At the HISS level, a Si dangling bond with three Si back-bonds in the near-interface region of Si(001) covered by Al₂O₃ (0.5 Å into the Si from interface 2, the lower (001) face of Si against Al2O3, total charge 0, reaction: Si• + H2O → Si-OH + H) (remark: one path at one site in one model; the released atom ends up bonded, not free; an end point may not be fully relaxed; the path dips below its start; not checked against measurements) shows an energy of the initial state relative to the neutral dangling bond alone and H2O in the gas of 0.03 eV.

At the HISS level, a Si dangling bond (backed by two N and one O) near the interface of Si4O5N2 on Si(001) (1.9 Å into the amorphous Si4O5N2 from interface 1, total charge 0, reaction: Si• + H2O → Si-OH + H) (remark: one path at one site in one model; an end point may not be fully relaxed; the path dips below its start; not checked against measurements) shows an energy of the initial state relative to the neutral dangling bond alone and H2O in the gas of -0.26 eV.

According to r2SCAN, a C dangling bond (three Si back bonds) near the interface of SiO₂ with the polar faces of 4H-SiC (0.8 Å into the 4H-SiC from interface 2, the C face, (000-1), of 4H-SiC against SiO2, total charge 0, reaction: C• + H2O → C-OH + H) (remark: one path at one site in one model; not checked against measurements) has an energy of the initial state relative to the neutral dangling bond alone and H2O in the gas of 0.32 eV, an energy of the transition state relative to the neutral dangling bond alone and H2O in the gas of 2.67 eV and an energy of the final state relative to the neutral dangling bond alone and H2O in the gas of 1.98 eV.

According to HSE06, a Ge dangling bond (backed by two Ge and one Si) near the interface of SiO2 on relaxed Si0.25Ge0.75(001) (0.5 Å into the Si0.25Ge0.75 from interface 2, total charge 0, reaction: Ge• + H2O → Ge-OH + H) (remark: one path at one site in one model; the released atom ends up bonded, not free; not checked against measurements) has an energy of the initial state relative to the neutral dangling bond alone and H2O in the gas of -0.01 eV, an energy of the transition state relative to the neutral dangling bond alone and H2O in the gas of 1.50 eV and an energy of the final state relative to the neutral dangling bond alone and H2O in the gas of 0.69 eV.

At the LC-ωPBE level, a dangling bond of O3≡Si• type near the SiO₂/Si₀.₅Ge₀.₅(001) interface (Si₀.₅Ge₀.₅ strained to Si) (3.6 Å into the amorphous SiO2 from interface 2, total charge 0, reaction: Si• + H2O → Si-OH + H) (remark: one path at one site in one model; an end point may not be fully relaxed; the path dips below its start; not checked against measurements) shows an energy of the initial state relative to the neutral dangling bond alone and H2O in the gas of -0.17 eV.

At the HSE06 level, a Ge dangling bond with three Ge back-bonds in the near-interface region of Ge(001) covered by GeO₂ (1.5 Å into the Ge from interface 2, total charge 0, reaction: Ge• + H2O → Ge-OH + H) (remark: one path at one site in one model; the released atom ends up bonded, not free; an end point may not be fully relaxed; not checked against measurements) shows an energy of the initial state relative to the neutral dangling bond alone and H2O in the gas of 0.19 eV.

At the r2SCAN level, a Si DB backed by three C atoms near the 4H-SiC(0001)/Al₂O₃ interface (0.8 Å into the 4H-SiC from interface 1, the Si face, (0001), of 4H-SiC against Al2O3, total charge 0, reaction: Si• + H2O → Si-OH + H) (remark: one path at one site in one model; an end point may not be fully relaxed; not checked against measurements) shows an energy of the initial state relative to the neutral dangling bond alone and H2O in the gas of -0.17 eV.

According to r2SCAN, a Si dangling bond back-bonded to two O atoms and one Si atom near the SiO₂/Si₀.₇₅Ge₀.₂₅(110) interface (Si₀.₇₅Ge₀.₂₅ strained to Si) (1.4 Å into the amorphous SiO2 from interface 1, total charge 0, reaction: Si• + H2O → Si-OH + H) (remark: one path at one site in one model; the released atom ends up bonded, not free; an end point may not be fully relaxed; the path dips below its start; not checked against measurements) has an energy of the initial state relative to the neutral dangling bond alone and H2O in the gas of -0.30 eV.